crystal & space group & case & theory & remark & result \\
\hline
reaction Rh(EtCp)(chd)* + H* → Rh(chd)* + EtCpH* on Rh(211) & - & EtCpH: 1-ethylcyclopentadiene, chd: 1,3-cyclohexadiene & harmonic transition-state theory on r²SCAN+rVV10//rev-vdW-DF2 & the same calculation in rev-vdW-DF2 missed its lab check on barriers; the path may rise further; only an estimate, as no saddle converged; the slab's lower magnetic state isn't used & lg(k_rev/s⁻¹) at 300 °C, site-normalised, unit coverages -22.7 \\
Ta₂C & P3̄m1, no. 164 & Zr_Ta defect, rich limits from the elemental reference phases or the onset of spontaneous vacancy formation, neglecting secondary compound phases & optB86b-vdW on r²SCAN geometries & not checked against measurements & defect formation energy of dissolved Zr, Ta-rich chemical potentials, bulk Zr reference 0.19 eV; defect formation energy of dissolved Zr, C-rich chemical potentials, bulk Zr reference -0.80 eV \\
amorphous In-Ga oxide (In:Ga = 2:1) & - & O atom (bonded to 3 In; 2.71 Å from the defect) at an O vacancy (charge +2; the missing O was bonded to 3 In; nearest metals In at 2.2 Å, In at 2.3 Å, In at 2.5 Å, In at 3.4 Å and In at 3.4 Å) & r2SCAN & not checked against measurements; a learned potential made the glass; without the cell's charged background, about 0.2 eV higher per unit of positive charge; with the core hole its sign may differ & initial-state O 1s core-level binding energy shift relative to the O average in the defect-free film 0.36 eV; initial-state ΔBE(O 1s) vs. the same atom without the defect 0.43 eV \\
hydroxylated monoclinic ZrO2(-111), with 4.5 bridging OH per nm² & - & surface Zr atom (bonded to 6 O, and to C of the adsorbate; 1.2 Å below the adsorbate-free surface's top heavy atom) beside the adsorbed product of the step O-Zr(NMe2)3* → O-Zr(NMe2)(NMeCH2)* + HNMe2 (earlier: Zr(NMe2)4 binds at O-H and loses NMe2 as HNMe2), coverage 0.75 per nm² & HSE06 ΔSCF on r²SCAN+rVV10 geometries & its lab check passed, but had no case like this; its calibration, in a metal, may not carry over; the product may have lower forms; less sure for a transition metal in a compound & Zr 3d5/2 core-level binding energy (CLBE, from the surface's pre-adsorption vacuum level, aligned to one measured peak) 186.15 eV \\
bare WC(0001), ending in W & - & ordered monolayer of the amine C18H39N (R-NH2 → RNH2*, R = octadecyl) & optB88-vdW on rev-vdW-DF2 geometries & this kind of calculation missed its lab check & energetically most favorable coverage on a per-molecule basis (out of 3.9, 4.55 and 5.47) 3.90 molecules/nm² \\
Mo(N(CH3)2)4 adsorbed on Si-terminated tetragonal MoSi2(112) precovered with 4.8 I per nm² & - & slab area 1.65 × 10⁻¹⁴ cm² per cell & optB88-vdW//rev-vdW-DF2 & the same calculation in rev-vdW-DF2 missed its lab check on clean surfaces; includes a transfer of charge that depends on the cell, and is probably overstated & adsorption energy E_ads (negative = bound) -1.82 eV \\
amorphous gallium zinc oxide with an atomic Ga:Zn ratio of 1:1 & - & O atom (neighbours Ga at 1.83 Å (which has 4 O), Ga at 1.86 Å (4 O), Zn at 2.03 Å (4 O)), melt-quench model no. 6, without defects, 1 eV smearing, energy calibration from the experimental ZnO peak position & r²SCAN with a full core hole & not checked against measurements; a learned potential made the glass & oxygen K-edge photoabsorption cross section at peak 1 of 4 0.97 Mb; cross section at the 2nd of 4 maxima in the O K-edge NEXAFS 0.90 Mb; oxygen K-edge X-ray absorption cross section at peak 3 of 4 0.81 Mb; σ_peak (O K-edge, peak 4 of 4) 0.37 Mb \\
nitrogen at the [11̄0] tilt Σ3 (111) symmetric coincidence-site-lattice grain boundary in BCC Ta & - & solute coverage of one atom per 0.76 nm² & PBEsol & the same calculation in r2SCAN missed its lab check & energy change on moving the solute from an interstitial site in bulk Ta to the most stable segregation site -0.68 eV \\
α-TeO₂ & - & Bi_Te defect, using elemental reference phases for the atomic chemical potentials & HSE06 & not checked against measurements & midgap formation energy -0.70 eV; stable charge state q at midgap E_F -1 e; ΔE_f(q = -1) with the Fermi energy at the VBM 1.39 eV \\
amorphous In-Zn oxide (In:Zn = 1:1) & - & O atom (neighbours Zn at 1.94 Å (which has 5 O), In at 2.09 Å (5 O), In at 2.19 Å (6 O), In at 2.19 Å (6 O)), defect-free, quenched sample 3, 1 eV broadening, energy scale calibrated to ZnO's measured peak & r²SCAN with a full core hole & not checked against measurements; a learned potential made the glass & oxygen K-edge photoabsorption cross section at peak 1 of 2 0.99 Mb; cross section at the 2nd of 2 maxima in the O K-edge NEXAFS 1.16 Mb \\
charge-compensated Ca-doped tetragonal ZrO₂ (P42/nmc) with Ca on 6.25% of cation sites and vacancies on 3.12% of O sites & - & lattice-matched to the polar phase's (001) plane under +2% biaxial strain, own minimum-energy orientation, cation disorder from a single Zr₃₀Ca₂O₆₂ SQS & r²SCAN+rVV10 & not checked against measurements; the tetragonal cell is distorted, and is tetragonal only on average & theoretical band-gap energy (counting any defect levels) 4.23 eV \\
clean Si(001) 2×1 & - & reaction Sb (second layer) + Si (top layer) → Sb (top layer) + Si (second layer) (direct exchange between the top two layers; the two bonded atoms swap places directly, with no adatom or vacancy to help), slab model with a 2.36 nm² lateral cell & HSE06-D3(BJ)//r²SCAN+rVV10 & not checked against measurements; a bare dimer is flat rather than buckled in some state; its electronic state is in doubt & reaction barrier, largest energy increase from a minimum to a saddle 1.02 eV; reverse barrier (largest rise from a minimum to a saddle) 2.17 eV \\
wurtzite-structured Zn₀.₆₇Mg₀.₃₃O(0001) thin film with rhenium (0001) top and bottom electrodes shorted together & - & 8 cation monolayers, zigzag-chain minority-cation order, hcp Re epitaxially strained to the film, single-domain state & r²SCAN+rVV10 & not checked against measurements; an interface reacted; a band edge is near the Fermi level in r2SCAN+rVV10, so carriers may spill into the film & P_z(film center)/P_z(bulk) 102 % \\
fluorite CeO₂ & - & V_O defect, N↑ − N↓ equivalent to 0 μB at q = +2 and 1 μB at q = +1 & HISS + one-dimensional multiphonon theory with HSE06 coupling & from an extrapolated curve; near or past the s-wave limit, so it only shows fast capture; such values missed their lab check badly, and real capture can be far faster & electron capture cross section by direct multiphonon emission at 300 K for the defect in charge state +2 1.1e-13 cm² \\
CoSi₂ & Fm3̄m, no. 225 & Beᵢ diffusion & PBEsol on r²SCAN geometries & not checked against measurements & migration energy for three-dimensional diffusion 2.35 eV; dissolution energy of Be at the rate-limiting saddle point (reference: bulk beryllium) 2.89 eV \\
zinc blende GaAs & F4̄3m, no. 216 & Au_Ga defect, charge +1, spin 3/2, about C3v symmetry, nucleus: Ga with 4 As at 2.45 to 2.46 Å, 4.03 Å from the atom with the most spin, mean of 6 alike & PBEsol on HSE06 geometries & the ground state is unsure; not a gapped ground state in this method; the isotropic part lacks core polarization & gallium-69 contact hyperfine constant -2.87 MHz; ⁶⁹Ga anisotropic hyperfine parameter b (A∥ = a + 2b) 1.57 MHz \\
alpha-quartz GeO2 & P3121 & vacancy of O, net spin 0 μB at charge +2 and 1 μB at charge +1 & DD-r²SCAN & one charge is never the lowest (negative U); one vibration describes it poorly; an unsure charge correction; from an extrapolated curve; such values missed their lab check & Huang–Rhys factor in charge state +1, starting from the geometry of charge state +2 180 \\
CH₂OH on Ru(101̄5) with 0.6 p-cymene nm⁻² preadsorbed & - & 1.69 nm² cell, cymene: p-cymene & RPBE//rev-vdW-DF2 & the same calculation in rev-vdW-DF2 missed its lab check on clean surfaces; the search may have missed a lower arrangement of the layer & formation energy (gas-phase references: CH₄, H₂O, H₂) 1.26 eV \\
amorphous phase of HfAl₂O₅ & - & reaction Al-O + H2 → Al-H + H-O of one molecule with one Al-O bond, final (product) state at a representative Al–O bond (1.79 Å), attacked Al environment 4 O, leaving O environment 2 Al + 2 Hf at 107°, 109° and 110° to the bond & r²SCAN+rVV10 & a learned potential made the glass; other bonds change too; the attacked bond doesn't fully break & leaving-group distance d(Al–O_lg) at the attacked Al 2.06 Å; distance between the attacked Al and the attacking H of the molecule 1.68 Å; distance between the attacking H of the molecule and the transferred H 2.09 Å; interatomic distance between the departing O and the migrating H 0.99 Å \\
Ga₂O₃ (amorphous) & - & O atom (of a hydroxyl; neighbours Ga at 1.85 Å (which has 4 O), Ga at 1.93 Å (5 O); H at 1.021 Å; 1.02 Å from the defect) at interstitial H (charge +1; as a hydroxyl; nearest metals Ga at 2.3 Å, Ga at 2.3 Å, Ga at 2.5 Å, Ga at 2.5 Å and Ga at 3.1 Å) & r2SCAN & such values missed their lab check; a learned potential made the glass & ¹⁷O C_Q 5.87 MHz; quadrupolar asymmetry parameter η_Q 0.47 \\
amorphous SiO2 with 4.1 F per nm² & - & ligand transfer F* + GaCl3 → Cl* + GaFCl2, which hands Cl to a top Si atom (originally bonded to 3 O and 1 F), 1.45 nm² cell & ωB97M-V//r²SCAN+rVV10 with a CCSD(T) cluster correction & r2SCAN+rVV10 missed its lab check on barriers; one patch of a glass that a learned potential made; the surface is metastable, as it has a lower form & E(TS) − E(adsorbed state) 1.36 eV; energy of the TS referenced to the separated reactants 0.72 eV; backward barrier from the adsorbed product state 0.76 eV; overall barrier including desorption (largest rise from any state to a later one) 1.61 eV \\
Si monovacancy near the interface between Si₃N₄ and Si(001) & - & 2.5 Å into the Si from interface 1, at a site bonded to 4 Si & r2SCAN & one site in one model; includes a wider rearrangement of the stack; the carrier is trapped on other atoms nearby; its rebonding leaves an atom further out short of a bond; not converged with the cell's size; the same calculation in HSE06 missed its lab check & (+1/0) charge transition level above the Si VBM 0.17 eV; (0/-1) charge transition level above the Si VBM 0.36 eV; (-1/-2) charge transition level above the Si VBM 0.76 eV \\
the aqueous cleavage of the Si-N bond of Si(CH2SiH3)(OH)2-NHSiH3 (a cluster model of SiCN) by two HF & - & 3 further explicit waters, etchant at 1 mol/L, its parts already together, associative path & ωB97M-V/C-PCM//B3LYP-D4 & this method missed its lab check; the change with temperature is unreliable; ωB97M-V's Si-N barriers are far below those from measured etch rates & log10 k (Eyring, per bond, k in s⁻¹, 80 °C, 1 M preassociated etchant) 4.7 \\
Si(111), with one F on each top Si atom & - & etch step (*Si)3SiF + NF3(g) → (*Si)2SiF2 + *Si(NF2) (NF3 breaking the Si-Si back bond), 1.15 nm² cell & RPBE//r²SCAN+rVV10 & r2SCAN+rVV10 missed its lab check on barriers; a lower path may exist; a structure isn't fully relaxed; the path was followed in a higher electronic state; the saddle covers only part of the step & energy of the TS referenced to the separated reactants 0.99 eV \\
hexagonal La₂O₃ & - & N_O defect, charge +4, at a 4-fold site of O, C1 but nearly Cs symmetry, local vibrational mode: the highest of 3 & HSE06 at r²SCAN's lattice & its lab check passed, but had no case like this & harmonic wavenumber ν̃ 1151 cm^-1 \\
monoclinic HfO2 & P21/c & Lu on Hf's site next to Nb on Hf's site, charge +1, spin 1/2, about C1 symmetry, nucleus: Lu with 7 O at 2.15 to 2.33 Å, part of the defect, 2.33 Å from the atom with the most spin & HSE06 & the isotropic part lacks core polarization & ¹⁷⁵Lu isotropic hyperfine parameter a -22.7 MHz; anisotropic ¹⁷⁵Lu hyperfine constant b (A∥ = a + 2b) -0.86 MHz \\
amorphous In-Zn oxide (In:Zn = 2:1) & - & In atom (bonded to 5 O at 2.04 to 2.29 Å), defect-free, quenched sample 8 & r2SCAN & such values missed their lab check, which had only other elements; a learned potential made the glass & ¹¹⁵In quadrupolar coupling constant C_Q -303 MHz; quadrupolar asymmetry parameter η_Q 0.30 \\
Al₂MgO₄ spinel & - & Auᵢ defect & DD-RSH-CAM & a lower state may be missing; this method missed its lab check on levels & ZPL of the conduction-band-to-defect transition (initial charge state +2) 6.29 eV; relaxation energy for electron capture in charge state +2 1.25 eV; ⟨ħω⟩ (e⁻ capture, initial q = +2) 80 meV; classical energy barrier to non-radiative electron capture by the defect in charge state +2 5.08 eV; E_em (radiative e⁻ capture, initial charge +2) 5.04 eV; PL band width W(300 K) for electron capture by the +2 state 0.78 eV \\
reaction Ir(hfac)(CO)2* → Ir(hfac)(CO)* + CO* on Ir(211) precovered with 1.1 hfac per nm² & - & 1.82 nm² cell, hfac: hexafluoroacetylacetonate & optB88-vdW//rev-vdW-DF2 & the same calculation in rev-vdW-DF2 missed its lab check on clean surfaces' barriers & activation energy from the adsorbed reactant 0.01 eV; E_a,app (from the gas-phase reactant) -3.98 eV; transition-state energy relative to that on the clean surface, both referenced to the gas phase 0.12 eV \\
(V_O + N) near the interface of GaN(0001) with overlying HfO₂ & - & interface 1, GaN (0001) (Ga face)/amorphous HfO₂, d = 0.8 Å into the HfO₂ & r2SCAN & one site in one model; includes a wider rearrangement of the stack; not checked against measurements & E_b(N) at constant q = +1 (vs. free N atom, E_b > 0 means bound) 4.37 eV; E_b(N) at constant q = 0 (vs. free N atom, E_b > 0 means bound) 5.07 eV; energy gain on capture of a neutral N atom from vacuum (Fermi level at the GaN conduction-band minimum, positive if exothermic) 6.97 eV \\
β-Si₃N₄(0001), surface coverage 6.0 NH₂ nm⁻² and 6.0 NH nm⁻² & - & reaction N-H* + FeCp2 → N-Fe(C5H5)* + CpH (first ligand exchange), slab model with a 1.50 nm² lateral cell & ωB97M-V//r²SCAN+rVV10 & not checked against measurements; its electronic state is in doubt & reaction energy ΔE, separated reactants → adsorbed products (before desorption) 1.29 eV; energy of desorption of the gaseous product -0.04 eV \\
wurtzite GaN & P63mc & Al on Ga's site next to Ca on Ga's site, charge 0, spin 1/2, about C1 symmetry, nucleus: Ga with 4 N at 1.93 to 1.96 Å, 1.96 Å from the atom with the most spin & HSE06 & - & C_Q(⁶⁹Ga) 21.6 MHz; electric field gradient asymmetry parameter 0.28; N↑ − N↓ in the atom's Voronoi cell -0.008 electrons; s-projected spin magnetization within the atom's PAW sphere -0.006 electrons; integrated p spin density inside the atomic PAW sphere -0.012 electrons; N_d↑ − N_d↓ in the atom's PAW sphere 0.008 electrons \\